Computed values

compound	symmetry	theory	result
cubic BaO3Os	-	r2SCAN, for the best-conducting or the mean polarisation	energy of the lowest plasmon for the best-conducting or the mean polarisation 1.57 eV
Mg2PbPd9	I4mm, tetragonal	r2SCAN	volume 15.8 Å³/atom